DFT results

rev-vdW-DF2//r2SCAN+rVV10 run on MgF2(110), reaction Mg* + 2 F* + Hdmae(g) → Mg vacancy + MgF(dmae)(g) + HF(g) (dmae = 2-dimethylaminoethoxide) at a top Mg atom (originally bonded to 5 F), 1.58 nm² cell (remark: r2SCAN+rVV10 missed its lab check on which materials etch) finished: overall ΔE per removed atom = 5.31 eV
r2SCAN on HSE06 geometries run on C (space group Fd-3m, No. 227), substitutional Ni atom, charge -2, spin 1, about C3v symmetry, nucleus: C with 4 C at 1.48 to 1.55 Å, 2.63 Å from the atom with the most spin, mean of 3 alike finished: local spin population from Voronoi analysis = -0.005 electrons
PBEsol on HSE06 geometries run on monoclinic HfO2 (space group P21/c, No. 14), S at the O position next to Nb at the Hf position, charge 0, spin 1/2, on the O site with 3 Hf at a mean 2.08 Å, about C1 symmetry, nucleus: Hf with 7 O at 2.04 to 2.25 Å, 3.35 Å from the atom with the most spin (remark: hardly checked against measurements for such a metal; the isotropic part lacks core polarization) finished: A_iso(¹⁷⁷Hf) = 20.4 MHz, ¹⁷⁷Hf dipolar HFC A_dip (A∥ = A_iso + 2A_dip) = -0.36 MHz
harmonic transition-state theory on optB88-vdW//rev-vdW-DF2 run on reaction Ru(dmpd)2* → Ru(dmpd)* + dmpd* on Ru(0001) precovered with 5.0 O per nm², 1.59 nm² cell, dmpd: 2,4-dimethylpentadienyl (remark: the same calculation in rev-vdW-DF2 missed its lab check on clean surfaces' barriers; any barrier to entering the layer is left out; DFT didn't follow the whole path; may be too fast, as any rise to the separated fragments isn't counted) finished: log₁₀ of the reaction probability per gas-surface collision at 300 °C, without blocking by the layer = 0.0
detailed balance with unit sticking on RPBE//rev-vdW-DF2 run on Al(C2H5)F2 adsorbed on RuAl(110) exposing both Al and Ru atoms (remark: the same calculation in rev-vdW-DF2 missed its lab check on binding energies) finished: desorption rate constant at 200 °C, log10(k/s⁻¹) = 11.5, desorption rate constant at 300 °C, log10(k/s⁻¹) = 12.7, desorption rate constant at 400 °C, log10(k/s⁻¹) = 13.5
HSE06 run on monoclinic Ga2O3, Bi at the Ga position, Ga sublattice position coordinated by 6 O atoms, mean separation 2.00 Å, total spin magnetization 1 μB (charge state +1), 0 μB (charge state 0) (remark: the host also self-traps holes; such values missed their lab check) finished: PL FWHM (0 K, hole capture, initial charge 0) = 0.51 eV
optB88-vdW//rev-vdW-DF2 run on AlH(CH3)2* → AlH(CH3)* + CH3* on Al-terminated θ-CuAl2(001) with 9.6 preadsorbed Cl atoms per nm², 1.46 nm² surface supercell (remark: the same calculation in rev-vdW-DF2 missed its lab check on clean surfaces' barriers; the surface itself rearranges; the layer rearranges into a higher form than its reference, and a lower one may exist; the layer has a lower arrangement that the search missed; the barrier may be too high, as the path starts above the reactants' lowest state; may include a further rebuilding of the surface) finished: activation energy from the adsorbed reactant = 1.36 eV
PBE0-D3(BJ)//ωB97X-D3(BJ) run on gas-phase dissociative ionization e⁻ + Y(iPr)Cl2 → Y(iPr)Cl + Cl⁺ + 2 e⁻ (remark: not checked against measurements) finished: thermodynamic threshold energy at 0 K = 18.27 eV
a collision-limit estimate on ωB97M-V//PBE0-D3(BJ) run on gas-phase reaction Hf(NHMe)(OMe)3 → Hf(OMe)3 + NHMe (remark: not checked against measurements) finished: maximum possible log10 k∞ at 200 °C, k∞ in s⁻¹ = -24.4, maximum possible log10 k∞ at 300 °C, k∞ in s⁻¹ = -16.7, maximum possible log10 k∞ at 400 °C, k∞ in s⁻¹ = -11.3
HSE06 run on zinc-blende GaAs (space group F-43m, No. 216), Si at the As position next to Si at the As position, lowest-energy structure taken separately for each charge (remark: the pair may not be bound) finished: variation in defect formation energy with Fermi level at the top of the valence band, charge state -2, isotropic volume change of -1.5% = -3 meV, variation in defect formation energy with Fermi level at the top of the valence band, charge state -2, isotropic volume change of +1.5% = -1 meV, formation energy shift for q = -2 at EF = EV under -2% in-plane biaxial strain on (001), energetically preferred orientation = -171 meV, formation energy shift for q = -2 at EF = EV under +2% in-plane biaxial strain on (001), energetically preferred orientation = -284 meV, formation enthalpy change of the defect in charge state -2 with uniaxial loading along [110] to -1% strain, preferred orientation, Fermi energy at the valence-band edge = -120 meV, formation enthalpy change of the defect in charge state -2 with uniaxial loading along [110] to +1% strain, preferred orientation, Fermi energy at the valence-band edge = -69 meV
r2SCAN with semicore states run on In-Ga-O in the amorphous phase (In:Ga at. ratio 3:1), Ga atom (bonded to 4 O at 1.80 to 1.88 Å), defect-free quenched configuration #7 (remark: such values missed their lab check; a learned potential made the glass) finished: ⁷¹Ga C_Q = 19.4 MHz
HSE06 run on fully strained Si0.5Ge0.5 on Si(001), Si atom (bonded to 2 Si at 2.34 to 2.35 Å and 2 Ge at 2.38 to 2.44 Å; 3.9 Å from the defect's centre; 4.9 Å into the Si0.5Ge0.5 from the interface) at a Si vacancy (charge -2; 7.7 Å into the Si0.5Ge0.5 from the interface) in a stack (remark: one small model of the interface; not converged with the cell's size) finished: q_IAO(Si) in the ground state = -0.01 e
r2SCAN with semicore states run on amorphous mixed oxide of indium, gallium and zinc in the atomic proportions 1:4:1, O atom (bonded to 3 Ga and 1 Zn at 1.85 to 2.17 Å), defect-free quenched configuration #7 (remark: such values missed their lab check; a learned potential made the glass) finished: ¹⁷O quadrupolar coupling constant C_Q = -2.41 MHz
r2SCAN on r2SCAN+rVV10 geometries run on dimerized (100) face of Si0.5Ge0.5, each dimer carrying OH on its silicon atom and H on its germanium atom, with the OH groups zigzagging from side to side along the row, Cl atom (bonded to Hf; one of 4 alike) of intact adsorbed HfCl4, at a coverage of 0.82/nm² (remark: one random arrangement of the alloy) finished: ground-state Bader charge of Cl = -0.60 e, Bader charge on Cl in the core-hole state, including the charge of the hole = 0.11 e, number of electrons gained by the adsorbate on core-hole formation from Bader analysis, which overestimates the charge transfer = 0.12, initial-state Cl 2p3/2 CLS range over like atoms (max − min) = 0.52 eV
harmonic transition-state theory on RPBE//rev-vdW-DF2 run on Langmuir–Hinshelwood step Al(CH3)3F* + WOF3* → Al(CH3)2F* + WO(CH3)F3* on W(110) (remark: a bond is so stretched that an adsorbate may be little more than its pieces; a lower path, on which other bonds change too, may exist; further bonds break past the saddle) finished: log10 of the backward rate constant in site⁻¹ s⁻¹ at 300 °C and unit coverages = -0.6
DD-PBE0 on HSE06 geometries run on monoclinic ZrO2 (space group P21/c), Ga on Zr's site next to Hf on Zr's site, charge 0, spin 1/2, about C1 symmetry, nucleus: Hf with 7 O at 2.04 to 2.27 Å, part of the defect, 5.76 Å from the atom with the most spin (remark: a lower, rearranged state exists; the isotropic part lacks core polarization) finished: A_iso(¹⁷⁷Hf) = -0.05 MHz, ¹⁷⁷Hf dipolar HFC A_dip (A∥ = A_iso + 2A_dip) = 0.01 MHz